As2Ni5Sn, film with its surfaces parallel to the (001) planes, thickness t ≈ 11 Å (ordered-cell indices), Sb substitution at the outermost As sites by DFT-PBEsol => ⟨dNN⟩ 2.400 Å, distance between the outermost atomic planes 10.72 Å, distance from a substituted site to the nearest host atom in the film 2.577 Å
CaLaRh2 (P4/mmm), neutral Rh-on-La antisite, 32-atom cell by DFT-r2SCAN => average DOS within approximately ±0.4 eV of the Fermi level 0.547 states/eV per atom
HS2Ta (#160), isolated sheet, thickness 1 layer by DFT (LDA) => EA 4.28 eV
TiV4Mo (Cmmm) by DFT (LDA) (remark: doubtful: it includes the strain energy of another functional's geometry) => E_mix (ref. V5Mo and Ti5Mo, both Cmmm) 16.19 meV atom⁻¹
AuRh2Ti3 (#123) by rev-vdW-DF2 => average DOS within approximately ±0.4 eV of the Fermi level 1.142 states/eV per atom, spin polarisation of the electronic states near the Fermi level 2.02 %, maximum local spin moment 0.408 Bohr magnetons
SiWZr, film with its surfaces parallel to the (001) planes, thickness: approx. 8 Å, indexing: ordered cell by DFT-PBEsol => average DOS within approximately ±0.2 eV of the Fermi level 0.687 states/eV per atom
In2Al3Sb5 (I-4m2), (100) surface, 4.5 Å film by DFT-PBEsol => calculated minimum vertical band gap 1.021 eV
Co4HfIr4Sc4Zr3 (#215) by DFT-r2SCAN => total magnetic moment per atom 0.26 μ_B/atom
GeNbSi2Ta2Ti3 (#38) by HISS+SOC => volume per atom 15.7 Å3/atom
Hf6MnZn5 (#71) by SevenNet-l3i5 (machine-learned potential) => incompressibility 121 GPa
LaPRh (#109), carbon on the phosphorus site (C_{P}), 1 out of 10 by r2SCAN+SOC => average DOS within approximately ±0.4 eV of the Fermi level 0.515 states/eV per atom
(100)-oriented Ga3IrLa surface (#107), d_slab = 8.6 Å by SCAN+rVV10 (remark: doubtful) => average DOS within approximately ±0.2 eV of the Fermi level 0.513 states/eV per atom
Hg2MgSeTe3Zn (#25) by PBEsol+D3(BJ) (remark: doubtful: the gap is so narrow that the bands may be inverted) => effective mass of electrons 0.03 m_0
(0001)-oriented Ag6Ca2Zn surface (#164), d_slab = 12.1 Å by DFT-HSE06 (remark: doubtful: it includes the strain energy of another functional's geometry) => surface energy 0.60 J m⁻²
(110)-oriented HfIrMoZr surface (#216), d_slab = 11.5 Å by DFT-r2SCAN => average DOS within approximately ±0.2 eV of the Fermi level 0.893 states/eV per atom
CaGa4Pd2Si2Sr (#5) by DFT-r2SCAN => volume per atom 18.8 Å3/atom
HfGe6C7 (Imm2) by DFT-r2SCAN => volume per atom 12.5 Å3/atom
AlV3W2 (#123), neutral antisite tungsten on the aluminum sublattice (W_{Al}), periodic cell with 24 atoms by DFT-HSE06 => average DOS within approximately ±0.4 eV of the Fermi level 0.579 states/eV per atom
(100)-oriented AgAlCd2O4 surface (#121), d_slab = 5.1 Å by DFT-PBEsol => ionisation energy 6.38 eV
InNZr2 MAX phase by HSEsol => calculated band-gap energy 0.00 eV
(010)-oriented TiW3 surface (#71), d_slab = 4.4 Å by HSEsol => average DOS within approximately ±0.2 eV of the Fermi level 0.795 states/eV per atom
(010)-oriented CaClCs2I3 surface (#71), d_slab = 15.1 Å by HSEsol (remark: doubtful: it includes the strain energy of another functional's geometry) => surface energy 0.13 J m⁻²
(101)-oriented Ge3Ti4W surface (#140), d_slab = 4.5 Å by DFT-PBEsol => work function Φ 4.10 eV
(100)-oriented BaCa8Sr4 surface (#12), d_slab = 12.6 Å by DFT-HSE06 => work function Φ 2.73 eV